Simulation summary

Calculations on Al2HF5 [C2] with DFT-LDA (remark: doubtful: it includes the strain energy of another functional's geometry) yield a mixing enthalpy with respect to R-3c AlH₃ and R-3c AlF₃ of 22.66 meV atom⁻¹.